DFT results

We ran optB86b-vdW on VPdGeSi (space group Pmn21) (on the lattice of HfPdGeSi) and found that its net magnetic moment is 0.27 μB per atom.
We ran hybrid DFT (HSE06) on BaSr2Mn2O8 (space group R3m) and found that its computed band gap is 3.40 eV.
We ran MACE-MPA-0 (machine-learned potential) on Cu4Ti3 (space group No. 139) (+1% uniaxial strain parallel to [001]) and found that its lowest optical phonon at the zone centre (negative if imaginary) is 106.0 cm⁻¹.
When BiIn2S6Sb (space group No. 6) is calculated with DFT (PBEsol), the mean distance from Sb to its 6 nearest neighbours is 2.750 Å.
We ran r2SCAN+rVV10 on NbO4Sc (space group No. 36) (remark: doubtful) and found that its hole mass (harmonic mean over directions) is 2.227 m_e.
When InVO4 (space group Cmcm) (+1.5% shear strain between [010] and [001]) is calculated with PET-OMat-S (machine-learned potential), the lowest optical phonon at the zone centre (negative if imaginary) is 100.4 cm⁻¹.
We ran DFT (PBEsol) on Se3Te3TiZr2 (space group No. 156) and found that its density of states within about 0.2 eV of the Fermi level is 0.330 states/eV per atom.
We ran DFT (r2SCAN) on Co4Ir2Ni3 (space group C2/m) and found that its mean distance from Ir to its 12 nearest neighbours is 2.554 Å and its mean distance from Co to its 12 nearest neighbours is 2.548 Å.
When ScInGa2N4 (space group P3m1) (at 1.5 GPa) is calculated with BEEF-vdW, the computed smallest direct gap is 1.101 eV.
When AuIn2Sn (space group No. 119) is calculated with PET-OMat-S (machine-learned potential) (remark: without LO-TO splitting), the highest zone-center phonon frequency is 114 cm⁻¹.
When AgAlCuPt (space group No. 216) is calculated with BLYP, the volume is 15.8 Å³ per atom.
We ran DFT (LDA) on CHfV2 (space group No. 65) and found that its formation energy is -0.37 eV per atom.
We ran DFT (r2SCAN) on Pb3S2Se (space group No. 123) and found that its volume is 27.6 Å³ per atom.
When K2BaSnI6 (space group R3) is calculated with DFT (PBEsol) (remark: doubtful), the hole mass (harmonic mean over directions) is 1.617 m_e.
We ran DFT (PBEsol) on Cs2I4InTl (space group No. 10) and found that its lowest optical phonon at the zone centre (negative if imaginary) is 13.18 cm⁻¹, its mean electronic relative permittivity is 4.177 and its long-wavelength refractive index (mean over directions) is 2.044.
We ran PET-OMat-S (machine-learned potential) on C7Ge4Si (space group No. 156) (remark: without LO-TO splitting) and found that its highest zone-center phonon frequency is 1122 cm⁻¹.